Q: What does PET-MAD-S 1.6 (machine-learned potential) give for monoclinic BaSbAs (P21/m)?
A: The compression modulus is 35 GPa.

Q: What does DFT (PBEsol) give for the (110) surface of BaAg3Sb2 (C2/m) (8.8 Å film)?
A: The surface energy σ is 0.6 J/m².

Q: What does DFT (r2SCAN) give for a neutral Ti vacancy (VTi) (14-fold site) in tetragonal ordered TiNiCuIn0.5Al0.5 (P-4m2) (periodic cell with 32 atoms)?
A: The average outward displacement of the defect's nearest neighbors is 0.021 angstrom and the maximum atomic displacement in the host lattice is 0.136 angstrom.

Task: estimate the DFT (PBEsol) result for hexagonal Zr3IrNi2Zn3 (P-62m).
Answer: E_f -0.5 eV/atom